Simulation summary

r2SCAN gives rhombohedral W₇Mo (R-3m) an unscreened free-electron (Drude) plasma energy of 7.15 eV, a lowest plasmon excitation energy of 10.40 eV, a fraction of incident sunlight absorbed by an opaque specimen of 38 %, a visible light transmission (VLT) through a 10 nm film of 16 %, a width of the photon-energy range with hyperbolic dispersion of 0.00 eV and an interband ε_2 averaged over 800–2500 nm of 21. r2SCAN gives ZrSiSe (P4/nmm) an unscreened free-electron (Drude) plasma energy of 2.24 eV, an unscreened plasma energy (minimum over polarisation directions) of 1.17 eV, a lowest plasmon excitation energy of 19.61 eV, a fraction of incident sunlight absorbed by an opaque specimen of 54 %, a visible light transmission (VLT) through a 10 nm film of 32 % and a width of the photon-energy range with hyperbolic dispersion of 0.00 eV. r2SCAN gives tetragonal Ca₂AgGa₂ (P4/mbm) an unscreened free-electron (Drude) plasma energy of 3.65 eV, an unscreened plasma energy (minimum over polarisation directions) of 3.59 eV, a lowest plasmon excitation energy of 11.60 eV, a negative of the ratio of the real to the imaginary part of the permittivity at 633 nm of 1.1, a fraction of incident sunlight absorbed by an opaque specimen of 34 % and a visible light transmission (VLT) through a 10 nm film of 40 %. r2SCAN gives cubic YBe₁₃ (Fm-3c) an unscreened free-electron (Drude) plasma energy of 4.21 eV, a lowest plasmon excitation energy of 17.53 eV, a fraction of incident sunlight absorbed by an opaque specimen of 46 %, a visible light transmission (VLT) through a 10 nm film of 28 % and an interband ε_2 averaged over 800–2500 nm of 18. r2SCAN predicts that orthorhombic NbCuGe (Pnma) has an unscreened free-electron (Drude) plasma energy of 1.97 eV, an unscreened plasma energy (minimum over polarisation directions) of 1.82 eV, a lowest plasmon excitation energy of 19.00 eV, a fraction of incident sunlight absorbed by an opaque specimen of 46 %, a visible light transmission (VLT) through a 10 nm film of 22 % and a width of the photon-energy range with hyperbolic dispersion of 0.00 eV. r2SCAN gives hexagonal Th₂ZrB₆C₃ (P6/mmm) an unscreened free-electron (Drude) plasma energy of 3.32 eV, an unscreened plasma energy (minimum over polarisation directions) of 3.11 eV, a lowest plasmon excitation energy of 17.41 eV, a fraction of incident sunlight absorbed by an opaque specimen of 46 %, a visible light transmission (VLT) through a 10 nm film of 35 % and a width of the photon-energy range with hyperbolic dispersion of 0.00 eV. r2SCAN predicts that Ni2PtGe (Cmcm) has an unscreened free-electron (Drude) plasma energy of 4.59 eV, an unscreened plasma energy (minimum over polarisation directions) of 4.34 eV, a lowest plasmon excitation energy of 17.04 eV, a negative of the ratio of the real to the imaginary part of the permittivity at 633 nm of 0.24, a fraction of incident sunlight absorbed by an opaque specimen of 40 % and a visible light transmission (VLT) through a 10 nm film of 29 %. r2SCAN predicts that orthorhombic Ru₃IrO₈ (Immm) has an unscreened free-electron (Drude) plasma energy of 2.55 eV, an unscreened plasma energy (minimum over polarisation directions) of 2.43 eV, a lowest plasmon excitation energy of 10.52 eV, a negative of the ratio of the real to the imaginary part of the permittivity at 633 nm of 0.33, a fraction of incident sunlight absorbed by an opaque specimen of 57 % and a visible light transmission (VLT) through a 10 nm film of 65 %. r2SCAN gives cubic VFe₃ (Fm-3m) an unscreened free-electron (Drude) plasma energy of 5.43 eV, a lowest plasmon excitation energy of 15.31 eV, a fraction of incident sunlight absorbed by an opaque specimen of 42 %, a visible light transmission (VLT) through a 10 nm film of 16 % and an interband ε_2 averaged over 800–2500 nm of 27. r2SCAN predicts that tetragonal YRuRhSi₂ (I-4m2) has an unscreened free-electron (Drude) plasma energy of 4.95 eV, an unscreened plasma energy (minimum over polarisation directions) of 4.29 eV, a lowest plasmon excitation energy of 17.33 eV, a fraction of incident sunlight absorbed by an opaque specimen of 46 %, a visible light transmission (VLT) through a 10 nm film of 28 % and a width of the photon-energy range with hyperbolic dispersion of 0.00 eV. r2SCAN predicts that cubic Sc₂CoPt (Fm-3m) has an unscreened free-electron (Drude) plasma energy of 4.30 eV, a lowest plasmon excitation energy of 12.26 eV, a negative of the ratio of the real to the imaginary part of the permittivity at 633 nm of 0.07, a fraction of incident sunlight absorbed by an opaque specimen of 48 %, a visible light transmission (VLT) through a 10 nm film of 32 % and an interband ε_2 averaged over 800–2500 nm of 24. r2SCAN gives orthorhombic Y₅PtAu₂ (Pbam) an unscreened free-electron (Drude) plasma energy of 2.23 eV, an unscreened plasma energy (minimum over polarisation directions) of 1.65 eV, a lowest plasmon excitation energy of 12.36 eV, a negative of the ratio of the real to the imaginary part of the permittivity at 633 nm of 0.22, a fraction of incident sunlight absorbed by an opaque specimen of 44 % and a visible light transmission (VLT) through a 10 nm film of 34 %. r2SCAN gives YRh4ZnGa2 (P4/mmm) an unscreened free-electron (Drude) plasma energy of 3.64 eV, an unscreened plasma energy (minimum over polarisation directions) of 3.51 eV, a lowest plasmon excitation energy of 13.77 eV, a fraction of incident sunlight absorbed by an opaque specimen of 48 %, a visible light transmission (VLT) through a 10 nm film of 21 % and a width of the photon-energy range with hyperbolic dispersion of 0.00 eV. r2SCAN predicts that tetragonal YMg₂Ge (P4/mmm) has an unscreened free-electron (Drude) plasma energy of 5.16 eV, an unscreened plasma energy (minimum over polarisation directions) of 4.77 eV, a lowest plasmon excitation energy of 13.75 eV, a fraction of incident sunlight absorbed by an opaque specimen of 42 %, a visible light transmission (VLT) through a 10 nm film of 18 % and a width of the photon-energy range with hyperbolic dispersion of 0.00 eV. r2SCAN gives hexagonal SrIn₄Sn (P6/mmm) an unscreened free-electron (Drude) plasma energy of 5.77 eV, an unscreened plasma energy (minimum over polarisation directions) of 3.94 eV, a lowest plasmon excitation energy of 11.27 eV, a negative of the ratio of the real to the imaginary part of the permittivity at 633 nm of 1.1, a fraction of incident sunlight absorbed by an opaque specimen of 21 % and a visible light transmission (VLT) through a 10 nm film of 16 %. r2SCAN gives tetragonal Ta₈Ir (I4/mmm) an unscreened free-electron (Drude) plasma energy of 5.26 eV, an unscreened plasma energy (minimum over polarisation directions) of 4.42 eV, a lowest plasmon excitation energy of 22.46 eV, a negative of the ratio of the real to the imaginary part of the permittivity at 633 nm of 0.24, a fraction of incident sunlight absorbed by an opaque specimen of 35 % and a visible light transmission (VLT) through a 10 nm film of 20 %. r2SCAN gives La2Ir2Ge (C2/c) an unscreened free-electron (Drude) plasma energy of 2.41 eV, an unscreened plasma energy (minimum over polarisation directions) of 2.15 eV, a lowest plasmon excitation energy of 12.39 eV, a fraction of incident sunlight absorbed by an opaque specimen of 47 %, a visible light transmission (VLT) through a 10 nm film of 26 % and a width of the photon-energy range with hyperbolic dispersion of 0.00 eV. r2SCAN predicts that cubic Pt₆Zn₂B (Fm-3m) has an unscreened free-electron (Drude) plasma energy of 3.80 eV, a lowest plasmon excitation energy of 23.67 eV, a negative of the ratio of the real to the imaginary part of the permittivity at 633 nm of 0.43, a fraction of incident sunlight absorbed by an opaque specimen of 37 %, a visible light transmission (VLT) through a 10 nm film of 17 % and an interband ε_2 averaged over 800–2500 nm of 33. r2SCAN+rVV10 predicts that rhombohedral PdSe₂ (R-3m) has an unscreened free-electron (Drude) plasma energy of 1.87 eV, a lowest plasmon excitation energy of 4.45 eV, a threshold photon energy ħω_ib for interband absorption of 0.32 eV, a width of the transparent window on the high-energy side of the plasmon of 0.00 eV, a fraction of incident sunlight absorbed by an opaque specimen of 46 % and a visible light transmission (VLT) through a 10 nm film of 18 %. r2SCAN gives orthorhombic SrY₅Ag₆ (Cmmm) an unscreened free-electron (Drude) plasma energy of 4.29 eV, an unscreened plasma energy (minimum over polarisation directions) of 4.11 eV, a lowest plasmon excitation energy of 11.15 eV, a negative of the ratio of the real to the imaginary part of the permittivity at 633 nm of 0.73, a fraction of incident sunlight absorbed by an opaque specimen of 38 % and a visible light transmission (VLT) through a 10 nm film of 56 %. r2SCAN predicts that cubic HfNbMo₂ (Fm-3m) has an unscreened free-electron (Drude) plasma energy of 8.02 eV, a lowest plasmon excitation energy of 11.28 eV, a negative of the ratio of the real to the imaginary part of the permittivity at 633 nm of 0.24, a fraction of incident sunlight absorbed by an opaque specimen of 31 %, a visible light transmission (VLT) through a 10 nm film of 27 % and an interband ε_2 averaged over 800–2500 nm of 32. r2SCAN gives rhombohedral Rh₂AgB (R3m) an unscreened free-electron (Drude) plasma energy of 6.06 eV, an unscreened plasma energy (minimum over polarisation directions) of 5.66 eV, a lowest plasmon excitation energy of 12.19 eV, a negative of the ratio of the real to the imaginary part of the permittivity at 633 nm of 0.46, a fraction of incident sunlight absorbed by an opaque specimen of 35 % and a visible light transmission (VLT) through a 10 nm film of 32 %. r2SCAN predicts that orthorhombic Ni₃RhGe₂ (Pmc2₁) has an unscreened free-electron (Drude) plasma energy of 2.78 eV, an unscreened plasma energy (minimum over polarisation directions) of 2.07 eV, a lowest plasmon excitation energy of 19.36 eV, a fraction of incident sunlight absorbed by an opaque specimen of 44 %, a visible light transmission (VLT) through a 10 nm film of 23 % and a width of the photon-energy range with hyperbolic dispersion of 0.00 eV. r2SCAN gives YAg4Al2 (I4/mmm) an unscreened free-electron (Drude) plasma energy of 4.96 eV, an unscreened plasma energy (minimum over polarisation directions) of 4.71 eV, a lowest plasmon excitation energy of 11.31 eV, a negative of the ratio of the real to the imaginary part of the permittivity at 633 nm of 0.08, a fraction of incident sunlight absorbed by an opaque specimen of 37 % and a visible light transmission (VLT) through a 10 nm film of 21 %. r2SCAN predicts that hexagonal V₂Rh₃Pt₃ (P-6m2) has an unscreened free-electron (Drude) plasma energy of 3.68 eV, an unscreened plasma energy (minimum over polarisation directions) of 3.56 eV, a fraction of incident sunlight absorbed by an opaque specimen of 32 %, a visible light transmission (VLT) through a 10 nm film of 6 %, a width of the photon-energy range with hyperbolic dispersion of 0.00 eV and an interband ε_2 averaged over 800–2500 nm of 55. r2SCAN gives clathrate-II CsNa₂Ge₁₇ an unscreened free-electron (Drude) plasma energy of 2.47 eV, a lowest plasmon excitation energy of 1.36 eV, a width of the transparent window on the high-energy side of the plasmon of 0.00 eV, a fraction of incident sunlight absorbed by an opaque specimen of 56 %, a visible light transmission (VLT) through a 10 nm film of 37 % and an interband ε_2 averaged over 800–2500 nm of 13. r2SCAN+rVV10 gives rhombohedral BaSrNiZn (R3m) an unscreened free-electron (Drude) plasma energy of 2.65 eV, a lowest plasmon excitation energy of 4.80 eV, a width of the transparent window on the high-energy side of the plasmon of 0.00 eV, a negative of the ratio of the real to the imaginary part of the permittivity at 633 nm of 0.63, a fraction of incident sunlight absorbed by an opaque specimen of 39 % and a visible light transmission (VLT) through a 10 nm film of 42 %. r2SCAN predicts that orthorhombic Y₆Pt₅Cu (Immm) has an unscreened free-electron (Drude) plasma energy of 5.27 eV, an unscreened plasma energy (minimum over polarisation directions) of 4.80 eV, a lowest plasmon excitation energy of 10.93 eV, a negative of the ratio of the real to the imaginary part of the permittivity at 633 nm of 0.40, a fraction of incident sunlight absorbed by an opaque specimen of 39 % and a visible light transmission (VLT) through a 10 nm film of 46 %. r2SCAN predicts that tetragonal Zr₂Pd₉Au (P4/mmm) has an unscreened free-electron (Drude) plasma energy of 3.92 eV, an unscreened plasma energy (minimum over polarisation directions) of 2.13 eV, a lowest plasmon excitation energy of 8.98 eV, a fraction of incident sunlight absorbed by an opaque specimen of 43 %, a visible light transmission (VLT) through a 10 nm film of 10 % and a width of the photon-energy range with hyperbolic dispersion of 0.00 eV. r2SCAN gives Mg3In5Ga3 (P-62m) an unscreened free-electron (Drude) plasma energy of 6.86 eV, an unscreened plasma energy (minimum over polarisation directions) of 6.31 eV, a lowest plasmon excitation energy of 11.92 eV, a negative of the ratio of the real to the imaginary part of the permittivity at 633 nm of 2.2, a fraction of incident sunlight absorbed by an opaque specimen of 13 % and a visible light transmission (VLT) through a 10 nm film of 18 %. r2SCAN+rVV10 gives orthorhombic K₂BaInAs₂ (Pmc2₁) an unscreened free-electron (Drude) plasma energy of 1.78 eV, an unscreened plasma energy (minimum over polarisation directions) of 0.44 eV, a lowest plasmon excitation energy of 0.81 eV, a threshold photon energy ħω_ib for interband absorption of 0.96 eV, a width of the transparent window on the high-energy side of the plasmon of 0.15 eV and a fraction of incident sunlight absorbed by an opaque specimen of 69 %. r2SCAN predicts that CaGe (Cmcm) has an unscreened free-electron (Drude) plasma energy of 2.95 eV, an unscreened plasma energy (minimum over polarisation directions) of 2.07 eV, a lowest plasmon excitation energy of 13.17 eV, a fraction of incident sunlight absorbed by an opaque specimen of 62 %, a visible light transmission (VLT) through a 10 nm film of 30 % and a width of the photon-energy range with hyperbolic dispersion of 0.01 eV.